Calculated properties

gaseous SnH(OMe), name: hydrido(methoxo)tin by binary-encounter-Bethe (BEB) theory on Hartree-Fock orbitals with an ωB97M-V threshold (remark: this method missed its lab check) -> peak total electron-impact ionization cross section 8.86 Å²
clean zincblende ZnS(110), etch step SF6(g) → F and SF5, at the surface (SF6 breaking its S-F bond), lateral cell area of 1.22 nm² by RPBE//r2SCAN+rVV10 (remark: not checked against measurements; other bonds change too) -> reaction energy (from the separated reactants to the product) 1.43 eV
lone Al adatom on an Mn-doped Al(111) surface (1/4 of top-layer sites substituted) by transition-state theory on PBEsol (remark: not checked against measurements; the adatom is metastable, as it's lower once it enters or rearranges the surface; a lower route may have been missed; the adatom is partly embedded, or the surface buckles under it; the added element's arrangement is assumed) -> rate per path of hopping in the easiest direction (25 °C) 1.1e-06 s⁻¹, rate per path of hopping in the easiest direction (100 °C) 0.0072 s⁻¹, rate per path of hopping in the easiest direction (250 °C) 160 s⁻¹, rate per path of hopping in the easiest direction (400 °C) 42000 s⁻¹
oxygen vacancy with an added fluorine atom near the interface of amorphous Al2O3 deposited on β-Ga2O3(-201), β-Ga2O3, 6.0 Å from interface 1 by HSE06 hybrid DFT (remark: one site in one model; not checked against measurements) -> passivation reaction energy (negative if exothermic) exchanging atoms with F2 molecules (Fermi level at mid-gap of β-Ga2O3) -4.00 eV, passivation reaction energy (negative if exothermic) from HF, releasing 1/2 H2 (Fermi level at mid-gap of β-Ga2O3) -1.10 eV
nickel silicide NiSi (Pnma), V_Ni–Br complex, Br coordinated by 5 Ni and 3 Si, one Si displaced from its lattice site onto the Ni sublattice by r2SCAN meta-GGA (remark: not checked against measurements; the small cell strains the interstitial, raising its energy) -> binding energy of interstitial Br to the vacancy (positive if they attract, without zero-point energy) 2.03 eV, binding energy of interstitial Br to the vacancy (positive if they attract, with zero-point energy) 2.02 eV
O/Ta(110) with 1.1 O atoms nm⁻² adsorbed on the originally clean surface, removal of one surface atom as Ta(g), lateral cell area of 0.92 nm² by r2SCAN+rVV10 (remark: not checked against measurements; an upper bound) -> removal energy (at the easiest site found, with any ligands taken from the surface) 9.41 eV
α-Al2O3 (R-3c), Ca on Al's site next to interstitial Cu, in its lowest form at each charge by HSE06 hybrid DFT (remark: the supercell may bias an open shell's anisotropy; not checked against measurements) -> slope of the formation energy with tensile biaxial strain in the (001) plane (charge +1, Fermi level at the valence band top) -415 meV/%, slope of the formation energy with tensile strain under uniaxial stress along [100] (charge +1, Fermi level at the valence band top, minimum over orientations) -153 meV/%, slope of the formation energy with tensile strain under uniaxial stress along [100] (charge +1, Fermi level at the valence band top, maximum over orientations) -133 meV/%
Ge(100)-2×1 with each dimer capped by one OH and one H and all OH aligned along one side of the row, etch step (*Ge)2(*GeH)Ge(OH) + HBr(g) → (*Ge)2GeBr(OH) + *GeH2 (HBr breaking the Ge-Ge dimer bond), Ge centre, initial d(Ge–O) = 1.80 Å, d(Ge–Ge) = 2.44, 2.45, 2.51 Å, breaking the bond initially 2.51 Å long, 1.28 nm² cell by HSE06-D3(BJ)//r2SCAN+rVV10 (remark: not checked against measurements; a proton is already shared or passed in the adsorbed state) -> adsorption energy before reaction (negative if bound) -0.99 eV
abstraction reaction SiCl(CH3)3 + OH → SiCl(CH2)(CH3)2 + H2O in the gas phase by ωB97M-V//ωB97X-D3(BJ) -> Eckart tunneling factor at the highest transition state (100 °C) 1.5, Eckart tunneling factor at the highest transition state (200 °C) 1.3, Eckart tunneling factor at the highest transition state (300 °C) 1.2, Eckart tunneling factor at the highest transition state (400 °C) 1.2
clean Si(111)-(2×2) adatom–rest-atom surface, Mo atom (in ClMoO2; bonded to 2 O and Cl, and to Si of the surface) of reacted MoO2Cl2 (split into ClMoO2 (on Si) and Cl (on Si)), surface coverage 0.65 nm⁻² by r2SCAN ΔSCF on r2SCAN+rVV10 geometries (remark: not checked against measurements; the real surface's full reconstruction is left out; other products may be lower; less sure, as electrons probably drifted into a level that the hole pulls down; about the mean of a spin-split line; less sure for a transition metal in a compound) -> core-level Mo 3d5/2 binding-energy shift (relative to Mo bonded to 2 O and 2 Cl in gaseous MoO2Cl2) -5.75 eV, final-state (screening) part of the Mo 3d5/2 shift (relative to Mo bonded to 2 O and 2 Cl in gaseous MoO2Cl2) -3.41 eV
Cu (Fm-3m), cleavage through a sheet of S on Cu sites in the (111) plane, 9.04 S per nm² or 1 per 2 primitive cells of the plane, neutral cell, cut between atomic planes 2.06 Å apart, with S on the relaxed surface after cleaving by r2SCAN meta-GGA -> work function (of the face with S) 5.02 eV
an extra Rh atom in amorphous Na2Si2O5, Fermi level at mid-gap by DD-PBE0 on r2SCAN geometries (remark: not checked against measurements; a learned potential made the glass) -> most stable charge state 2 e
adsorbate-free Co(0001), reaction AlCl3 → AlCl2* + Cl* (dissociative adsorption), 0.84 nm² slab cell by r2SCAN+rVV10 (remark: the saddle covers only a later part of the step; the saddle may be that of another motion) -> Al-Cl distance at the transition state (a bond that the reaction breaks) 3.10 Å, lower bound on the transition state's imaginary frequency 27 cm-1
intermetallic PtAl2 (Fm-3m), B_{i} defect, B on the Pt site with the host atom pushed off it, p(B2H6) = p(H2) = 1 bar, assuming no compound formation by PBEsol on rescaled r2SCAN geometries (remark: not checked against measurements; the lowest interstitial has a host atom off its site, which may take a high barrier to reach; in the undisturbed crystal it would dissolve less, bind to vacancies much more strongly and perhaps move faster) -> log10 of the solubility in B atoms per host atom (100 °C) -9.3, log10 of the solubility in B atoms per host atom (400 °C) -2.5
bare MgO(100), C atom (bonded to 3 H and N; one of 6 alike) of intact adsorbed ZrCp(NMe2)3, coverage 0.71 per nm² by PBEsol ΔSCF on r2SCAN+rVV10 geometries (remark: not checked against measurements; a bond of the surface opens) -> core-level C 1s binding-energy shift (relative to C bonded to 3 H and N in gaseous ZrCp(NMe2)3) -0.85 eV
the reaction Hf(NH3)Br2* → Hf(HBr)(NH2)Br* on Hf/N-terminated HfN(100) by optB88-vdW//rev-vdW-DF2 (remark: the same calculation in rev-vdW-DF2 missed its lab check; only an estimate, as no saddle converged) -> activation barrier from the adsorbed reactant 1.61 eV